{"compound": "TbPdC2", "space_group": "Amm2", "system": "cell parameters taken from TbNiC2", "method": "PBEsol+U", "DOS within ~0.2 eV of EF [states/eV per atom]": 0.275, "mean Fermi speed [10⁵ m/s]": 4.181, "spin polarisation near the Fermi level [%]": 18.67, "maximum local spin moment [μ_B]": 5.945}
{"compound": "TaSiGe", "space_group": "P3112", "system": "-2.4% uniaxial strain along [0001], other dimensions held", "method": "r²SCAN", "DOS within ~0.2 eV of EF [states/eV per atom]": 0.307, "E_strained − E_unstrained [meV atom⁻¹]": 13.48, "axial stress under uniaxial loading (tensile positive) [GPa]": -12.34}
{"compound": "L21 UNi2In", "method": "HSE06", "remark": "doubtful: the cells may be in different spin or electronic states, so their differences needn't come from the stated change", "DOS within ~0.2 eV of EF [states/eV per atom]": 0.970, "mean Fermi speed [10⁵ m/s]": 2.489}
{"compound": "BaO4", "space_group": "P2/m", "method": "rev-vdW-DF2", "remark": "doubtful: the cell isn't fully relaxed", "DOS within ~0.2 eV of EF [states/eV per atom]": 0.783}
{"compound": "MgCu2F6", "space_group": "P-31m", "method": "GGA-PBEsol", "DOS within ~0.2 eV of EF [states/eV per atom]": 0.978, "spin polarisation near the Fermi level [%]": -100, "maximum local spin moment [μ_B]": 0.742}
{"compound": "Nb2MnIn", "space_group": "P4/mmm", "system": "biaxially strained by -1.5% in the (001) plane, cell otherwise fixed", "method": "revTPSS", "DOS within ~0.2 eV of EF [states/eV per atom]": 0.722, "mean Fermi speed [10⁵ m/s]": 3.688}
{"compound": "Fe7AlN2", "space_group": "P4/mmm", "system": "cell parameters taken from Fe7InN2", "method": "SCAN", "DOS within ~0.2 eV of EF [states/eV per atom]": 0.541, "spin polarisation near the Fermi level [%]": -74.83, "maximum local spin moment [μ_B]": 3.097}
{"compound": "Pd2NiSn", "space_group": "P4/mmm", "method": "optB86b-vdW", "DOS within ~0.2 eV of EF [states/eV per atom]": 0.461, "mean Fermi speed [10⁵ m/s]": 1.714}
{"compound": "ZrW2C3", "space_group": "Immm", "method": "r²SCAN", "DOS within ~0.2 eV of EF [states/eV per atom]": 0.418}
{"compound": "CaRhFeAsP", "space_group": "Imm2", "method": "HSE06", "DOS within ~0.2 eV of EF [states/eV per atom]": 0.286}
{"compound": "TaTi3C4", "space_group": "Pm-3m", "system": "cell parameters taken from Hf3TaC4", "method": "r²SCAN", "DOS within ~0.2 eV of EF [states/eV per atom]": 0.226, "modulus of rigidity (Hill average) [GPa]": 135.0, "Young's modulus E in the Hill approximation [GPa]": 312.0, "c11 [GPa]": 276.2, "c12 [GPa]": 88.20, "c44 [GPa]": 172.1}
{"compound": "V2ZrTiSi4", "space_group": "Pm", "method": "GGA-PBEsol", "DOS within ~0.2 eV of EF [states/eV per atom]": 0.670}
{"compound": "TiCo", "space_group": "P4/mmm", "system": "on the lattice of TiIr", "method": "r²SCAN", "DOS within ~0.2 eV of EF [states/eV per atom]": 0.714, "mean Fermi speed [10⁵ m/s]": 3.977, "spin polarisation near the Fermi level [%]": 30.93, "maximum local spin moment [μ_B]": 1.577}
{"compound": "Y4Ag3Zn", "space_group": "P4/mmm", "method": "HSE06", "DOS within ~0.2 eV of EF [states/eV per atom]": 0.507}
{"compound": "ZrTi2N3", "space_group": "I4/mmm", "method": "WC", "DOS within ~0.2 eV of EF [states/eV per atom]": 0.390}
{"compound": "ScTaS4", "space_group": "P2/m", "system": "(100) in-plane biaxial strain of +1.6%", "method": "LDA", "DOS within ~0.2 eV of EF [states/eV per atom]": 0.112, "E_strained − E_unstrained [meV atom⁻¹]": 5.067, "avg. in-plane stress (+ = tension) [GPa]": 2.586}
{"compound": "V3Mo2", "space_group": "R-3m", "method": "GGA-PBEsol", "DOS within ~0.2 eV of EF [states/eV per atom]": 0.863, "modulus of rigidity (Hill average) [GPa]": 75.89, "Young's modulus E in the Hill approximation [GPa]": 205.2, "c11 [GPa]": 330.4, "c12 [GPa]": 176.4, "c13 [GPa]": 193.8}
{"compound": "Mn5Co", "space_group": "P-62m", "system": "strained +1.5% in shear between [0001] and [11-20]", "method": "GGA-PBEsol", "DOS within ~0.2 eV of EF [states/eV per atom]": 1.231, "E_strained − E_unstrained [meV atom⁻¹]": 1.141, "shear stress component [GPa]": 2.357}
{"compound": "Mg2ZrMoN4", "space_group": "P2/m", "method": "GGA-PBEsol", "DOS within ~0.2 eV of EF [states/eV per atom]": 0.389}
{"compound": "TaTi2Se4Te2", "space_group": "P3m1", "system": "cell parameters taken from TaMo2Se4Te2", "method": "rev-vdW-DF2", "DOS within ~0.2 eV of EF [states/eV per atom]": 0.720}
{"compound": "Cu7Au", "space_group": "P-6m2", "method": "WC", "DOS within ~0.2 eV of EF [states/eV per atom]": 0.345}
{"compound": "Zr5Cu2In", "space_group": "I4/mmm", "method": "WC", "DOS within ~0.2 eV of EF [states/eV per atom]": 0.864}
{"compound": "W2MoSi2", "space_group": "P4/mbm", "method": "HSE06", "remark": "doubtful", "DOS within ~0.2 eV of EF [states/eV per atom]": 0.371}
{"compound": "Zr2TiS2Se4", "space_group": "P3m1", "system": "(0001) in-plane biaxial strain of -2%", "method": "vdW-DF3-opt1", "DOS within ~0.2 eV of EF [states/eV per atom]": 0.191}
{"compound": "InMoIr2", "space_group": "P4/mmm", "system": "cell parameters taken from MgMoIr2", "method": "optB88-vdW", "DOS within ~0.2 eV of EF [states/eV per atom]": 0.453, "mean Fermi speed [10⁵ m/s]": 6.318}
{"compound": "U3Si", "space_group": "I4/mmm", "system": "Fmmm input geometry", "method": "GGA-PBEsol", "DOS within ~0.2 eV of EF [states/eV per atom]": 2.083, "modulus of rigidity (Hill average) [GPa]": 104.0, "Young's modulus E in the Hill approximation [GPa]": 256.9, "c11 [GPa]": 361.8, "c12 [GPa]": 38.66, "c13 [GPa]": 93.82, "observed": "U3Si (I4/mcm): Young's modulus = 189.27 GPa (293 K)"}
{"compound": "Zr2VNiGe2", "space_group": "P-4m2", "method": "LDA", "DOS within ~0.2 eV of EF [states/eV per atom]": 0.946, "spin polarisation near the Fermi level [%]": 5.40, "modulus of rigidity (Hill average) [GPa]": 76.73, "Young's modulus E in the Hill approximation [GPa]": 199.5, "c11 [GPa]": 238.4, "c12 [GPa]": 153.6}
{"compound": "Sn2Hg3Se2Te3", "space_group": "Imm2", "method": "GGA-PBEsol", "DOS within ~0.2 eV of EF [states/eV per atom]": 0.313}
{"compound": "Fe6PtPd", "space_group": "Fm-3m", "system": "+1% uniaxial deformation along [001]", "method": "GGA-PBEsol", "DOS within ~0.2 eV of EF [states/eV per atom]": 1.098, "spin polarisation near the Fermi level [%]": -58.33, "maximum local spin moment [μ_B]": 2.629, "orbital moment m_orb of the most strongly magnetic element [μ_B]": 0.072, "E_strained − E_unstrained [meV atom⁻¹]": 0.208, "axial stress under uniaxial loading (tensile positive) [GPa]": 0.631}
{"compound": "ordered Ta0.625Nb0.375", "space_group": "P4/mmm", "system": "(001) in-plane biaxial strain of +0.75%", "method": "WC", "DOS within ~0.2 eV of EF [states/eV per atom]": 1.494}
{"compound": "AuSn5Sb4", "space_group": "I4/mmm", "method": "r²SCAN", "DOS within ~0.2 eV of EF [states/eV per atom]": 0.502}
{"compound": "MgNi5Sn", "space_group": "P4/mmm", "method": "HSE06", "DOS within ~0.2 eV of EF [states/eV per atom]": 0.557}